{"formula": "WMoN2", "sg": "Pmm2", "case": "-0.75% uniaxial strain along [010]", "xc": "r²SCAN+rVV10", "V/N [Å^3/atom]": 10.1}
{"formula": "MgSn5O6", "sg": "P4mm", "case": "+1.5% biaxial strain in the (001) plane", "xc": "vdW-DF-cx", "hole conductivity effective mass (directional harmonic mean) [m_0]": 1.775}
{"formula": "Sc4YN5", "sg": "C2/m", "xc": "PET-MAD-S 1.6 (machine-learned potential)", "bulk modulus B_0 [GPa]": 179}
{"formula": "double perovskite MgBa2TeO6", "xc": "SevenNet-l3i5 (machine-learned potential)", "longitudinal sound velocity v_l (polycrystalline) [km s⁻¹]": 5.697, "S-wave velocity of the polycrystalline material [km s⁻¹]": 3.399, "θ_D from elastic constants [K]": 465.1}
{"formula": "BAl2PAs2", "sg": "Imm2", "xc": "PET-OMAD-S (machine-learned potential)", "bulk modulus B_0 [GPa]": 88}
{"formula": "VSnS4", "case": "two-dimensional (2D) nanosheet", "xc": "DFT-PBEsol", "work function Φ [eV]": 5.92}
{"formula": "ordered SnZrS0.5Se3.5", "sg": "P3m1", "xc": "r²SCAN+rVV10", "theoretical bandgap energy [eV]": 0.70}
{"formula": "ordered W0.5Mo0.5", "sg": "Cmmm", "case": "+0.8% uniaxial strain along [001]", "xc": "EAM (force field)", "strain energy [meV/atom]": 1.148, "uniaxial normal stress (compression negative) [GPa]": 2.905}
{"formula": "InAl2N2As", "sg": "I-4m2", "xc": "PET-OMAD-S (machine-learned potential)", "V/N [Å^3/atom]": 15.6}
{"formula": "PbHgSe2", "sg": "P3m1", "xc": "LDA (VWN)", "theoretical bandgap energy [eV]": 0.23}
{"formula": "Ga2YBN4", "sg": "Cm", "xc": "HSEsol", "theoretical bandgap energy [eV]": 2.31}
{"formula": "beta-InGaO3", "case": "-0.8% biaxial strain in the (001) plane", "xc": "DFT (LDA)", "theoretical bandgap energy [eV]": 1.59, "expt.": "unstrained InGaO3 (β-Ga2O3 type, C2/m): band gap 3.3 eV (approximate)"}